formula	space group	system	theory	remark	result
Hf4NiGe4	C2/m	(110) surface, 6.9 Å film	r²SCAN	-	surface energy 2.12 J/m2
Sr₂CuB₂O₆	P2₁/c	-	DSH	doubtful	calculated widest band gap in the vicinity of the Fermi level 7.096 eV
chalcopyrite MgGeP₂	-	Rh atom occupying a Ge lattice site (Rh(Ge)), 1 out of 8	PBEsol+SOC	-	net μ_spin per cell 0.976 μB; maximum spin magnetic moment on a single atom 0.259 μB; magnitude of the largest atomic orbital magnetic moment 0.008 μB
Sc₂C	P-3m1	Mg atom occupying a Sc lattice site (Mg(Sc)), 1 out of 18	PET-MAD-S 1.6 (machine-learned potential)	-	substitution energy 0.76 eV
Mg₂VI₆	C2/m	-	HSE12	-	maximum spin magnetic moment on a single atom 2.824 μB
CdZn₂S₃	R3m	Sb atom occupying a Zn lattice site (Sb(Zn)) (site 1 of 2), 1 out of 8	r²SCAN	-	substitution energy 3.80 eV
Ge5Si2	Cm	neutral Si vacancy (site 1 of 4), 42-atom cell, Ge-rich	r²SCAN	doubtful	E_f 3.18 eV
Sn₂Se₃Te	Pmn2₁	ultrathin sheet, 1-layer-thick film	LDA	doubtful	electron work function 5.51 eV